Computed values

At the r2SCAN meta-GGA level, D03-ordered triiron aluminide shows a magnetization M of 1.86 μB/atom. Experiment gives it a saturation moment per atom of 1.3 μB.
At the PBE+D3(BJ) level, SbVSe4 in P-6m2, No. 187 shows a magnetization M of 0.15 μB/atom.